Computed values

amorphous multicomponent oxide with In, Ga and Zn cations in a mole ratio of 1:1:4, metal atom (of those within 4 Å) whose 1s level changes most at interstitial H (charge +1)
functional: LAK on r2SCAN geometries
remark: such values missed their lab check; a learned potential made the glass; some sites include a lasting rearrangement of the glass
mean absolute ⁶⁷Zn quadrupolar coupling constant C_Q over 14 sites where that atom is Zn: 24.8 MHz
smallest absolute ⁶⁷Zn quadrupole coupling constant C_Q among 14 sites occupied by Zn: 7.3 MHz
largest absolute ⁶⁷Zn NQCC (C_Q) of 14 sites with Zn in that position: 57.8 MHz
SD (1σ) of abs(C_Q) for ⁶⁷Zn over 14 Zn sites: 14.3 MHz
absolute ⁷¹Ga C_Q (mean of 4 sites where that metal is Ga): 15.0 MHz
absolute ⁷¹Ga C_Q (lowest of 4 sites where that metal is Ga): 7.7 MHz

aluminum nitride, silicon replacing aluminum next to zinc replacing aluminum (SiAl–ZnAl), charge 0, C1 symmetry, atom: the defect's Si, with 4 N as neighbours
functional: RPBE at r2SCAN's lattice
ωE (stiffest axis, all other atoms clamped): 579 1/cm

rutile TiO₂ with 1 Ti replaced by Gd and 1 O by F in a supercell of 16 formula units, lowest arrangement found, stress-free, space group Cm, the ideal rutile cell's axes a ≤ b
functional: DFT-PBEsol
remark: the same calculation in PBEsol on the r2SCAN+rVV10 structure missed its lab check; the rutile cell can't hold a distortion that may lower it
optical dielectric constant along the a axis: 6.60
ε^∞_bb: 6.67
cc component of the high-frequency dielectric tensor ε∞: 7.79

amorphous multicomponent oxide with In, Ga and Zn cations in a mole ratio of 1:1:2, H atom (of a hydroxyl; nearest O at 0.989 and 1.80 Å; its O has Zn at 2.10 Å (which has 4 O), Zn at 2.13 Å (4 O), In at 2.19 Å (5 O)) at interstitial H (charge -1; as a hydroxyl; nearest metals Zn at 2.5 Å, Zn at 2.6 Å, Ga at 2.7 Å, In at 2.9 Å and Zn at 3.0 Å)
functional: HSE06 on r2SCAN geometries
remark: such values missed their lab check, which had only other elements; a learned potential made the glass; metals trap two of the electrons, and in HSE06 such forms are almost never as stable as charge +1; includes a lasting rearrangement of the glass
C_Q(²H): 0.226 MHz
quadrupole asymmetry parameter η: 0.02

substitutional In on an Al site near the amorphous Al₂O₃/amorphous InGa₃Zn₂O₈ interface, 1.4 Å into the amorphous Al2O3 from interface 1, at a site bonded to 4 O
functional: DFT-r2SCAN
remark: one site in one model; shallow levels aren't counted
most stable charge state over the full EF range of the a-InGa₃Zn₂O₈ bandgap: 0.00 e

gaseous Ir(Me-amd)(CO), name: carbonyl(N,N'-dimethylacetamidinato)iridium
functional: G0W0@ωB97X-D3(BJ)//ωB97X-D3(BJ)
remark: not checked against measurements
binding energy of occupied level 13 counted down from the HOMO, degenerate levels counted once: 15.3 eV
binding energy of occupied level 14 counted down from the HOMO, degenerate levels counted once: 15.8 eV
binding energy of occupied level 15 counted down from the HOMO, degenerate levels counted once: 16.7 eV
binding energy of occupied level 16 counted down from the HOMO, degenerate levels counted once: 17.7 eV
binding energy of occupied level 17 counted down from the HOMO, degenerate levels counted once: 18.2 eV
binding energy of occupied level 18 counted down from the HOMO, degenerate levels counted once: 21.5 eV

gas-phase dissociative electron attachment e⁻ + Sn(hmds)(OH) → Sn(hmds)⁻ + OH, hmds: bis(trimethylsilyl)amido
functional: PBE0-D3(BJ)//ωB97X-D3(BJ)
remark: not checked against measurements
minimum energy thermochemically required for the reaction at 0 K: 2.73 eV

bare Ta(110), N atom (in C4H12NSi; bonded to 2 C and Si, and to Ta of the surface) of reacted SiMe2(NMe2)2 (split into C4H12NSi (on Ta), C2H5N (on Ta) and H (on Ta)), coverage 0.81 per nm²
functional: RPBE ΔSCF on r2SCAN+rVV10 geometries
remark: not checked against measurements; other products may be lower
N 1s CLS (reference: N bonded to 2 C and Si in gaseous BDMADMS, adsorbate-free surface WF added): 0.15 eV

gallium nitride, cadmium replacing gallium next to zinc replacing gallium (CdGa–ZnGa), charge -1, spin 1/2, about C1 symmetry, nucleus: Ga with 4 N at 1.92 to 1.96 Å, 3.54 Å from the atom with the most spin
functional: r2SCAN on HSE06 geometries
remark: the isotropic part lacks core polarization; in a test radical the isotropic part was over 25% off the all-electron value
gallium-69 contact hyperfine constant: -26.8 MHz
anisotropic part (A∥ − a_iso)/2 of the ⁶⁹Ga hyperfine interaction: 0.56 MHz

titanium disilicide in Cmcm, interstitial sulfur atom (Sᵢ), under 1 bar of S2, if no compound forms
functional: PBEsol on rescaled r2SCAN geometries
remark: not checked against measurements
log10 of the sulfur solubility (atoms per host atom) at 100 °C: -56.6
log10 of the sulfur solubility (atoms per host atom) at 400 °C: -33.6
log10 of the sulfur solubility (atoms per host atom) at 800 °C: -22.9

ordered ZnSe₀.₂₅S₀.₇₅ in P-43m, barium replacing zinc (BaZn), an ordered alloy
functional: DD-RSH-CAM
ε(+1/0) − Ev: 0.36 eV
Ec − ε(+1/0): 3.35 eV

a-SiOC (9 at.% C, H-free, Si₄₂C₁₀O₆₄ supercell), reaction Si-C + H2S → Si-SH + H-C of one molecule with one Si-C bond, at one 2.05 Å bond picked for a low transition state, with the attacked Si bonded to 2 O and 2 C, and the leaving C to 4 Si at angles of 100°, 101° and 113° to the bond
functional: transition-state theory on r2SCAN+rVV10
remark: not checked against measurements; the glass is a bond-switching model; may be several orders of magnitude too high; no tunnelling or back reaction
intrinsic rate constant at 25 °C with the molecule in place at the bond (log10 of the value in s⁻¹): -22.9
reaction rate per bond at 25 °C in equilibrium with a gas reservoir at 1 bar (log10 of the value in s⁻¹): -23.0

amorphous multicomponent oxide with In, Ga and Zn cations in a mole ratio of 3:2:1, O atom (bonded to 1 In, 2 Ga and 1 Zn; 3.46 Å from the defect) at an O vacancy (charge 0; the missing O was bonded to 1 In and 2 Ga; nearest metals In at 1.7 Å, Ga at 1.8 Å, Ga at 2.6 Å, Ga at 3.1 Å and In at 3.8 Å)
functional: LAK on r2SCAN geometries
remark: such values missed their lab check; a learned potential made the glass
¹⁷O quadrupole coupling constant (C_Q): -2.03 MHz

a single Co adatom on Pt(111) with a quarter monolayer of I
functional: DFT-PBEsol
remark: not checked against measurements; the adatom is metastable, as it's lower once it enters or rearranges the surface; it may sink or react before it hops; the added element's arrangement is assumed
Ea for hopping along the fast-diffusion direction: 0.488 eV

AbC/AbC-stacked PtSSe over PtS₂ (Se, Pt and S planes from the bottom up), sites lettered from the bottom, anions in capitals, strained to a common lattice
functional: optB86b-vdW
remark: not checked against measurements
change in electrostatic potential from the bottom vacuum to the top vacuum: -467.9 mV
interlayer shear mode (SM) frequency for rigid layers: 24.8 1/cm
interlayer breathing mode of rigid layers: 24.5 1/cm

the reaction Zr(CH3O)(MeCp)(CH3)* → Zr(CH3O)(MeCp)* + CH3* on Al-terminated D023-ZrAl3(110)
functional: rev-vdW-DF2
dTS(Zr-C), breaking bond: 3.07 angstrom
magnitude of the imaginary vibrational wavenumber at the saddle point, slab kept rigid: 47 1/cm
Bader charge on the adsorbate in the transition state (net): -0.61 e
zero-point energy correction to the forward activation energy: -0.01 eV